First-principles data

O10Pb2RbTa3 in P4/mmm, no. 123 | r2SCAN+rVV10 | formation energy: -2.65 eV per atom
pyrite-type Ir3Te8 in R-3, no. 148 | r2SCAN | net magnetic moment: 0.00 μB per atom
strontium trisulfide (SrS3) in Aea2, no. 41 | PBE | net magnetic moment: 0.00 μB per atom
BaBiLaMnO6 in P-1, no. 2 | r2SCAN+U | density: 7.45 g/cm³
Ba2InO3Cl in P4/nmm | PBE | calculated least direct gap: 2.43 eV
Ca2NiIrO6 in P21/c | r2SCAN | largest atomic moment: 1.46 μB
CdHfS3 in R-3, no. 148 | HSE06 | calculated band gap: 2.52 eV
AgCuO2 in C2/m, no. 12 | HSE06 | net magnetic moment: 0.00 μB per atom
BaPbSr in Pnma, no. 62 | HSE06 | calculated band gap: 0.43 eV
NaO4Sc2Ti2 in P-3m1, no. 164 | r2SCAN (remark: the magnetic order is undecided) | largest atomic moment: 0.13 μB | magnetisation: 0.05 T | size of the spin polarisation at Fermi level: 18 % | lead of parallel spins over the best other order: 1.3 meV per magnetic atom
RbSb in P212121 | r2SCAN | calculated band gap: 0.83 eV [lab value: band gap = 0.88 eV]
CaHfO6Sc2 in P2_1, no. 4 | r2SCAN | volume: 11.9 Å³ per atom